{"compound": "InGaZnO4 (amorphous, low density, 4.75 g/cm³)", "system": "O atom (bonded to 3 In and 1 Ga; to 2 In and 1 Ga without the defect; 3.49 Å from the defect) at interstitial H (charge +1; as a hydroxyl; nearest metals Zn at 2.4 Å, Ga at 2.5 Å, Ga at 2.6 Å, In at 2.8 Å and In at 3.0 Å)", "method": "r²SCAN", "remark": "not checked against measurements; a learned potential made the glass; includes a lasting rearrangement of the glass; without the cell's charged background, about 0.2 eV higher per unit of positive charge; with the core hole its sign may differ", "O 1s BE shift (initial state only) vs. mean O BE of the defect-free film [eV]": 0.62, "initial-state ΔBE(O 1s) vs. the same atom without the defect [eV]": 0.44}